Computed values

Within r2SCAN, SnZrLi8O8 (Amm2) is found to have a mean atomic volume of 10.5 Å³/atom.
Within PBEsol, SnNiRe (F-43m) is found to have a magnetic moment per atom of 0.76 Bohr magnetons per atom.
Within LDA (VWN), Co3GeSi (Cmcm) is found to have a density of states within about 0.2 eV of the Fermi energy of 0.817 states/eV per atom, a near-E_F spin polarization of -13.68 % and a largest atomic spin magnetic moment of 0.424 Bohr magnetons.
Within PBEsol, Nb3Hf2Te4 (Cm) is found to have a ΔH_f of -0.58 eV per atom.
In experiments on ZnS (P63mc), the band gap is 3.91 eV (2H, 2 K, gap at Gamma). Within r2SCAN, wurtzite zinc sulfide is found to have a computed lowest direct bandgap of 2.821 eV.
Within PBEsol, ZnCoHfSc (P4mm) (spins alternating (110) planes) is found to have a density of states within about 0.4 eV of the Fermi energy of 0.778 states/eV per atom and an energy relative to the ferromagnetically initialized state of -2.04 meV per Co atom.
BiLuC3N6 (R3) (-2% biaxial strain in the (0001) plane) was studied in r2SCAN, where its computed bandgap equals 3.03 eV.
Bi2SO5 (P1) was studied in HSE06, where its computed bandgap equals 3.26 eV.